r2SCAN+SOC run on TaNb₂SiC₄ [#156], N-for-C substitution (N_C) (next to 3 Nb and 1 Si), 1 of 16 replaced (remark: doubtful: it includes the strain energy of another functional's geometry) finished: substitutional energy = -1.76 eV